Simulation summary

According to PBEsol on rescaled r²SCAN geometries, O_i migration in NiSi (Pnma) (remark: not checked against measurements) has a migration barrier for diffusion along [010] (without zero-point energy) of 0.44 eV and a migration barrier for diffusion along [010] (with zero-point energy from r2SCAN) of 0.41 eV. At the r²SCAN+rVV10 on rescaled r²SCAN geometries level, P_i migration in Ni2Si (Pnma) (at rest P takes a site of Si and pushes that atom out) (remark: not checked against measurements; the lowest interstitial has a host atom off its site, which may take a high barrier to reach; in the undisturbed crystal it would dissolve less, bind to vacancies more strongly and perhaps move faster; the small cell strains the saddle, raising its energy; reaching this path from the most stable site may cost more) shows a migration barrier for diffusion along [010] (without zero-point energy) of 0.89 eV and a migration barrier for diffusion along [010] (with zero-point energy from r2SCAN) of 0.87 eV.